Simulation summary

crystal & space group & system & functional & remark & result \\
\hline
SiHCl2 adsorbed on Ni/Si-terminated NiSi(111) precovered with 1.3 iPr-amd per nm² & - & 1.54 nm² cell, iPr-amd: N,N'-diisopropylacetamidinate & optB88-vdW//rev-vdW-DF2 & the same calculation in rev-vdW-DF2 missed its lab check on clean surfaces; the clean surface's cell may differ in width & shift in adsorption energy vs. the clean surface (positive if weaker) 0.00 eV \\
wurtzite ZnO & P6$_{3}$mc & Ag$_\text{Zn}$-In$_\text{Zn}$ pair, charge +1, spin 1/2, about C1 symmetry, nucleus: O with 4 Zn at 1.97 to 2.01 Å, 3.06 Å from the atom with the most spin & hybrid DFT (HSE06) & - & atomic p spin population ρ$_{p}$ (PAW sphere) 0.011 electrons \\